Simulation summary

tetragonal La2Zn4InGa3 [P-4m2, No. 115] by DFT (r2SCAN) → interband contribution to ε2 at 3 eV 18, interband contribution to ε2 at 5 eV 8.2
tetragonal Ti4CuAu3 [P4mm, No. 99] by DFT (r2SCAN) → interband contribution to ε2 at 3 eV 18, interband contribution to ε2 at 5 eV 11
orthorhombic Sr2GaAl3 [Pmm2, No. 25] by DFT (r2SCAN) → interband contribution to ε2 at 0.5 eV 22, interband contribution to ε2 at 0.75 eV 19, interband contribution to ε2 at 1 eV 9.9, interband contribution to ε2 at 1.25 eV 18, interband contribution to ε2 at 1.5 eV 21, interband contribution to ε2 at 2 eV 8.8
trigonal AgNb2S4 [P3m1, No. 156] by r²SCAN+rVV10 → interband contribution to ε2 at 3 eV 14, interband contribution to ε2 at 5 eV 12